Au1 Ge1 P2 (No. 122), V_P (q = 0) center, 32-atom cell, from the pure elements | r2SCAN+D3(BJ) (remark: doubtful: it includes the strain energy of another functional's geometry) | E_form 1.34 eV
Ag6 As4 N1 O15 Sc2 (No. 8) | r2SCAN | maximum local spin moment 0.632 μ_B
Fe4 Hf3 Ta1 (No. 123), (110) surface, 6.5 Å film | r2SCAN (remark: doubtful) | spin polarization ratio near the Fermi energy -40.79 %
As4 La2 Mn1 Pt3 (No. 115), V_As (q = 0) center (site 3 of 3), 30-atom cell | HISS (remark: not the ground state) | density of states within about 0.4 eV of the Fermi energy 0.252 states/eV per atom | spin polarization ratio near the Fermi energy 0.18 % | total magnetic moment per cell 14.28 μ_B | maximum local spin moment 4.498 μ_B